Calculated properties

formula & symmetry & case & method & remark & result \\
\hline
Hf$_5$S$_2$Se$_6$Te$_2$ & #156 & neutral vacancy on the tellurium sublattice (V$_\text{Te}$) (site 2 of 2), 45-atom cell & r2SCAN+D3(BJ) & - & near-Fermi-level density of states (DOS, window half-width ≈ 0.4 eV) 0.275 states/eV per atom \\
MgCd$_2$SSe$_2$(010) surface & #36 & 7.3 Å film & TASK & - & ionisation energy 6.22 eV \\
ScCoGa$_3$ & #221 & neutral scandium on the gallium site (Sc$_\text{Ga}$) (14-fold site), 30-atom cell & HSE06 hybrid DFT & - & near-Fermi-level density of states (DOS, window half-width ≈ 0.4 eV) 0.354 states/eV per atom \\
1T-silicon ditelluride & - & chlorine at the tellurium position (Cl$_\text{Te}$), 1 in 18 & HSE06+D3(BJ) & doubtful: it includes the strain energy of another functional's geometry & substitution energy E$_{sub}$ -1.19 eV \\
GeSi$_5$(001) surface & #13 & 4.1 Å film, hydrogen-capped & DFT (PBEsol) & - & nucleus-to-nucleus film thickness excluding hydrogen atoms 2.575 angstrom; shortest distance between non-H atoms 2.333 angstrom \\
Bi$_2$Ge$_3$O$_9$ & #176 & ruthenium at the germanium position (Ru$_\text{Ge}$), 1 in 6 & rVV10 & - & substitution energy E$_{sub}$ 3.09 eV \\
Y$_3$Ir$_2$Ga$_9$ & #12 & silicon at the gallium position (Si$_\text{Ga}$) (8-fold site), 1 in 18 & DFT (PBEsol) & - & near-Fermi-level density of states (DOS, window half-width ≈ 0.4 eV) 0.260 states/eV per atom \\
MgAg$_2$SiTe$_4$ & #121 & - & DFT (PBEsol) & - & calculated band gap E$_g$ 0.55 eV \\
Hf$_2$TiRu$_2$NiGa$_2$Al & #6 & - & DFT (PBEsol) & - & E$_{form}$ -0.61 eV atom⁻¹ \\
InAuNiSn & #156 & neutral vacancy on the tin sublattice (V$_\text{Sn}$) (site 3 of 3), 36-atom cell & r2SCAN meta-GGA & - & mean outward relaxation of the nearest neighbours around the defect 0.029 angstrom; maximum host-atom displacement 0.118 angstrom \\
Ba4ZnAl & P4/mmm & neutral Ba interstitial, 24-atom cell & TM & - & near-Fermi-level density of states (DOS, window half-width ≈ 0.4 eV) 1.079 states/eV per atom \\
FeSeO$_3$F & #14 & neutral selenium on the iron site (Se$_\text{Fe}$), 48-atom cell & SOGGA11-X & not the ground state & calculated energy separation between the highest filled and lowest empty states 2.579 eV; total spin moment per cell 34 Bohr magnetons; largest atomic spin magnetic moment 4.362 Bohr magnetons \\
CsAuSe3 & C2/c & (010) surface, 13.1 Å film & r2SCAN+rVV10 & - & calculated band gap E$_g$ 1.51 eV \\
BeCd$_4$Se$_2$S$_3$ & #5 & - & mTASK & - & hole conductivity effective mass (directional harmonic mean) 0.449 mₑ \\
Hf$_3$Pt$_4$Si$_4$ & #12 & - & BEEF-vdW & - & near-Fermi-level density of states (DOS, window half-width ≈ 0.4 eV) 0.318 states/eV per atom \\
CdZn4Te5 & I-4 & (100) surface, 4.9 Å film & r2SCAN meta-GGA & - & calculated band gap E$_g$ 2.20 eV \\
Y$_2$ScGaN$_4$(010) surface & #12 & 8.1 Å film & r2SCAN meta-GGA & - & E$_{surf}$ 2.26 J/m^2 \\
Ti$_3$Ta$_2$Nb$_2$Ru$_7$ & #6 & - & TM & - & near-Fermi-level density of states (DOS, window half-width ≈ 0.4 eV) 0.559 states/eV per atom \\
Hg$_3$ZnS$_2$Se$_2$ & #35 & neutral mercury on the zinc site (Hg$_\text{Zn}$), 32-atom cell & HSE06 hybrid DFT & - & calculated widest gap in the density of states around E$_F$ 0.523 eV; calculated energy separation between the highest filled and lowest empty states 0.523 eV \\
InGa$_5$N$_2$As$_4$ & #6 & selenium at the arsenic position (Se$_\text{As}$) (site 3 of 4), 1 in 8 & SevenNet-0 (machine-learned potential) & - & substitution energy E$_{sub}$ -0.67 eV \\
Sr6IrPt & P-31c & - & r2SCAN meta-GGA & - & length of lattice vector a 7.377 angstrom; cell parameter along the c axis 14.20 angstrom \\
BaAg$_2$SiSe$_2$Te$_2$ & #5 & - & DFT (PBEsol) & - & E$_{form}$ -0.62 eV atom⁻¹ \\
Ca$_3$MgN & #221 & carbon at the nitrogen position (C$_\text{N}$), 1 in 7 & DFT-LDA & - & near-Fermi-level density of states (DOS, window half-width ≈ 0.4 eV) 0.713 states/eV per atom \\
CoAu$_5$InSn & #6 & - & HSE06 hybrid DFT & - & calculated band gap E$_g$ 0.00 eV \\
Mg$_2$Pb$_6$Te$_5$SSe$_2$ & #1 & - & DFT (PBEsol) & - & mass per unit volume 7.476 g/cm3; mean nearest-neighbour distance 2.890 angstrom; length of lattice vector a 7.550 angstrom; unit-cell edge length b 8.734 angstrom; cell parameter along the c axis 8.744 angstrom; mean interatomic distance between sulfur and its 6 nearest neighbouring atoms 2.926 angstrom \\
CsRbMgCrH6 & P3m1 & - & SevenNet-l3i5 (machine-learned potential) & - & K$_0$ 14 GPa \\
Rh$_5$CuAl$_4$(110) surface & #123 & 4.2 Å film & DFT (PBEsol) & - & near-Fermi-level density of states (DOS, window half-width ≈ 0.2 eV) 0.680 states/eV per atom \\
InGaAs2 & I-42d & - & PBEsol+D3(BJ) & doubtful: it includes the strain energy of another functional's geometry & E$_{form}$ -0.19 eV atom⁻¹ \\
BaInGaO$_4$ & #74 & - & MS-B86bl & - & E$_{form}$ -1.79 eV atom⁻¹ \\
Cu$_2$Al(001) surface & #141 & 11.1 Å film & r2SCAN+D3(BJ)-ATM & - & near-Fermi-level density of states (DOS, window half-width ≈ 0.2 eV) 0.258 states/eV per atom \\
B20 TcSi & - & - & DFT-LDA & - & near-Fermi-level density of states (DOS, window half-width ≈ 0.4 eV) 0.689 states/eV per atom \\
TiRu3Al2 & P4/mmm & neutral Ti-on-Al antisite, 24-atom cell, from the pure elements & r2SCAN meta-GGA & - & defect formation energy -0.54 eV \\